bare copper(111), (cyclopentadienyl)trimethoxohafnium adsorbed, 0.88 nm² cell, gas at 10 Pa | transition-state theory on optB88-vdW//r²SCAN+rVV10 (remark: not checked against measurements) | log10 of the equilibrium fractional coverage by the intact molecule, ignoring reactions (250 °C) -6.7
a-SiO$_2$ slab with 4.1 surface OH per nm², (cyclopentadienyl)tris(dimethylamido)hafnium adsorbed on a full inhibitor layer of butanoic acid (bound by nPrCOOH + OH* → C4H7O2* + H2O; 3.4 per nm²), 1.45 nm² cell, gas at 10 Pa | transition-state theory on r²SCAN+rVV10 (remark: not checked against measurements; one patch of a glass that a learned potential made; the slab has a lower form; with estimated vibrations) | log10 of the equilibrium fractional coverage by the intact molecule, ignoring reactions (250 °C) -8.0
NH$_2$/NH-terminated amorphous Si$_3$N$_4$ (4.3 NH$_2$/nm², 4.3 NH/nm²), tricarbonyl(trimethylenemethane)ruthenium adsorbed on a full inhibitor layer of benzoic acid (bound by PhCOOH + NH2* → C7H5O2* + NH3; 4.3 per nm²), less one molecule per cell,, 1.16 nm² cell, gas at 10 Pa | transition-state theory on ωB97M-V//r²SCAN+rVV10 (remark: not checked against measurements; one patch of a glass that a learned potential made; the slab has a lower form; with estimated vibrations) | log10 of the equilibrium fractional coverage by the intact molecule, ignoring reactions (250 °C) -8.2
bare Si(100) in the p(2×2) buckled-dimer reconstruction, methylsilane adsorbed, 1.18 nm² cell, gas at 10 Pa | transition-state theory on HSE06-D3(BJ)//r²SCAN+rVV10 (remark: not checked against measurements) | log10 of the equilibrium fractional coverage by the intact molecule, ignoring reactions (250 °C) -4.9
a-TiO$_2$ slab with 4.1 surface OH per nm², bis(ethylcyclopentadienyl)ruthenium adsorbed on a full inhibitor layer of pyridine (bound by pyridine + H* → C5H6N*; 1.4 per nm²), 1.46 nm² cell, gas at 10 Pa | transition-state theory on rev-vdW-DF2//r²SCAN+rVV10 (remark: not checked against measurements; one patch of a glass that a learned potential made; the reference layer relaxed to a lower form; with estimated vibrations) | log10 of the equilibrium fractional coverage by the intact molecule, ignoring reactions (250 °C) -7.3
amorphous Ta2O5 with 4.7 OH per nm², MoCl5 adsorbed on a full inhibitor layer of aniline (bound by aniline + OH* → C6H6N* + H2O; 3.9 per nm²), less one molecule per cell,, 1.27 nm² cell, gas at 10 Pa | transition-state theory on optB88-vdW//r²SCAN+rVV10 (remark: not checked against measurements; one patch of a glass that a learned potential made; the adsorbed precursor is ionized, so this holds only at about one per cell; the slab has a lower form; with estimated vibrations) | log10 of the equilibrium fractional coverage by the intact molecule, ignoring reactions (400 °C) -5.3
disordered RuO2 layer on Ru(0001), with 3.8 OH per nm² (a model of ruthenium's native oxide), HfCl4 adsorbed on a full inhibitor layer of aniline (bound by aniline + OH* → C6H6N* + H2O; 3.8 per nm²), less one molecule per cell,, 1.57 nm² cell, gas at 10 Pa | transition-state theory on optB88-vdW//r²SCAN+rVV10 (remark: not checked against measurements; its electronic state is in doubt; one patch of a glass that a learned potential made; with estimated vibrations) | log10 of the equilibrium fractional coverage by the intact molecule, ignoring reactions (250 °C) -0.8
bare W(110), bis(ethylbenzene)molybdenum adsorbed on a full inhibitor layer of butylphosphonic acid (bound by BuPO3H2 → PC4H10O3* + ½ H2; 5.4 per nm²), 1.48 nm² cell, gas at 10 Pa | transition-state theory on rev-vdW-DF2//r²SCAN+rVV10 (remark: not checked against measurements; with estimated vibrations) | log10 of the equilibrium fractional coverage by the intact molecule, ignoring reactions (250 °C) -9.9
bare Ru(0001), tetrakis(dimethylamido)hafnium adsorbed on a full inhibitor layer of 2,2,6,6-tetramethyl-3,5-heptanedione (enol) (bound by Hthd → C11H19O2* + ½ H2; 1.9 per nm²), less one molecule per cell,, 1.57 nm² cell, gas at 10 Pa | transition-state theory on r²SCAN+rVV10 (remark: not checked against measurements; with estimated vibrations) | log10 of the equilibrium fractional coverage by the intact molecule, ignoring reactions (250 °C) -7.3
bare molybdenum(110), bis(acetylacetonato)dioxomolybdenum adsorbed on a full inhibitor layer of bis(dimethylamino)dimethylsilane (bound by SiMe2(NMe2)2 → SiC6H17N2* + ½ H2; 2.0 per nm²), less one molecule per cell,, 1.54 nm² cell, gas at 10 Pa | transition-state theory on rev-vdW-DF2//r²SCAN+rVV10 (remark: not checked against measurements; with estimated vibrations) | log10 of the equilibrium fractional coverage by the intact molecule, ignoring reactions (250 °C) 0.0
OH-terminated a-WO$_3$ (4.1 OH/nm²) as a model for tungsten native oxide, bis(ethylcyclopentadienyl)ruthenium adsorbed on a full inhibitor layer of bis(dimethylamino)dimethylsilane (bound by SiMe2(NMe2)2 + 2 H* → SiC4H13N* + C2H7N; 2.0 per nm²), less one molecule per cell,, 1.46 nm² cell, gas at 10 Pa | transition-state theory on r²SCAN+rVV10 (remark: not checked against measurements; one patch of a glass that a learned potential made; with estimated vibrations) | log10 of the equilibrium fractional coverage by the intact molecule, ignoring reactions (250 °C) -4.7
hydroxylated m-ZrO$_2$($\bar{1}$11) with 4.5 bridging OH/nm², bis(ethylcyclopentadienyl)ruthenium adsorbed on a full inhibitor layer of butylphosphonic acid (bound by BuPO3H2 + OH* → PC4H10O3* + H2O; 4.5 per nm²), less one molecule per cell,, 1.33 nm² cell, gas at 10 Pa | transition-state theory on HSE06-D3(BJ)//r²SCAN+rVV10 (remark: not checked against measurements; the reference layer relaxed to a lower form; with estimated vibrations) | log10 of the equilibrium fractional coverage by the intact molecule, ignoring reactions (250 °C) -5.9
bare TiN(100) surface, ethanol adsorbed, 1.16 nm² cell, gas at 10 Pa | transition-state theory on optB88-vdW//r²SCAN+rVV10 (remark: not checked against measurements) | log10 of the equilibrium fractional coverage by the intact molecule, ignoring reactions (250 °C) -4.8
a-Al$_2$O$_3$ slab with 7.2 surface OH per nm², MoO2Cl2 adsorbed on a full inhibitor layer of 1,2,4-triazole (bound by triazole + OH* → C2H2N3* + H2O; 2.7 per nm²), less one molecule per cell,, 1.11 nm² cell, gas at 10 Pa | transition-state theory on r²SCAN+rVV10 (remark: not checked against measurements; one patch of a glass that a learned potential made; the slab has a lower form; with estimated vibrations) | log10 of the equilibrium fractional coverage by the intact molecule, ignoring reactions (400 °C) -2.2
bare C54-TiSi2(001), Mo(C6H6)2 adsorbed, 1.57 nm² cell, gas at 10 Pa | transition-state theory on optB88-vdW//r²SCAN+rVV10 (remark: not checked against measurements; a lower, reacted state exists; a structure isn't fully relaxed; the slab has a lower form) | log10 of the equilibrium fractional coverage by the intact molecule, ignoring reactions (250 °C) -3.6